BaO₄Ru (P2₁/c)
functional: r2SCAN meta-GGA
bulk modulus B_0: 49 GPa

Ga₃InN₄ (P6₃mc)
functional: r2SCAN meta-GGA
ρ: 6.40 g/cm3
energy relative to competing phases: 29 meV/atom
cohesion energy: 4.24 eV/atom